Computed values

PBE0-D3(BJ)//ωB97X-D3(BJ) run on Cl atom loss from gaseous ZnCl2(NH3) to form ZnCl(NH3) (remark: not checked against measurements) finished: bond strength (BDE, 0 K) = 4.58 eV
ωB97M-V//ωB97X-D3(BJ) run on F atom loss from gaseous CH2FCN to form CH2CN, parent molecule: fluoroacetonitrile (remark: not checked against measurements) finished: bond strength (BDE, 0 K) = 4.21 eV
r²SCAN-D4//ωB97X-D3(BJ) run on S atom loss from gaseous RuS3 to form RuS2 (remark: not checked against measurements; a ground state's spin is unsure) finished: bond strength (BDE, 0 K) = 4.18 eV
ωB97M-V//ωB97X-D3(BJ) run on gas-phase dissociation Te(NMe2)(OH) → Te(NMe2) + OH (remark: not checked against measurements) finished: bond strength (BDE, 0 K) = 2.71 eV
PBE0-D3(BJ)//ωB97X-D3(BJ) run on gas-phase dissociation Ti(MeCp)I3 → Ti(MeCp)I2 + I (remark: not checked against measurements) finished: bond strength (BDE, 0 K) = 2.27 eV
B2GP-PLYP-D3(BJ)//ωB97X-D3(BJ) run on gas-phase dissociation TaCl2(OEt) → TaCl(OEt) + Cl (remark: not checked against measurements; a ground state's spin is unsure) finished: bond strength (BDE, 0 K) = 4.77 eV
B2GP-PLYP-D3(BJ)//ωB97X-D3(BJ) run on S atom loss from gaseous RhS2 to form RhS (remark: not checked against measurements; a ground state's spin is unsure; a species has a lower, rearranged form) finished: bond strength (BDE, 0 K) = 3.39 eV
r²SCAN-D4//ωB97X-D3(BJ) run on the gas-phase dissociation BFI → BI + F (remark: not checked against measurements) finished: bond strength (BDE, 0 K) = 5.99 eV
CCSD(T)//ωB97X-D3(BJ) run on Cl atom loss from gaseous Al(SiH3)Cl to form Al(SiH3) (remark: not checked against measurements) finished: bond strength (BDE, 0 K) = 3.73 eV
r²SCAN-D4//ωB97X-D3(BJ) run on Cl atom loss from gaseous ZrCl3I to form ZrCl2I (remark: not checked against measurements) finished: bond strength (BDE, 0 K) = 4.93 eV
ωB97M-V//ωB97X-D3(BJ) run on the gas-phase dissociation SiH2(OMe2) → SiH2 + Me2O (remark: not checked against measurements) finished: bond strength (BDE, 0 K) = 0.83 eV
CCSD(T)//ωB97X-D3(BJ) run on gas-phase dissociation HNEtMe → NHEt + CH3, parent molecule: ethylmethylamine (remark: not checked against measurements) finished: bond strength (BDE, 0 K) = 3.41 eV